First-principles data

According to r²SCAN+rVV10, magnesium mercury telluride (Mg2HgTe3) (Cc) has an electron occupation of the 5d subshell per mercury atom of 10, a normalized first moment of the occupied Hg 5d projected density of states about the VBM of -6.34 eV, an electron occupation of the 5s subshell per tellurium atom of 1.9, a normalized first moment of the occupied Te 5s projected density of states about the VBM of -10.45 eV, an electron occupation of the 5p subshell per tellurium atom of 5.2 and a normalized first moment of the occupied Te 5p projected density of states about the VBM of -1.70 eV.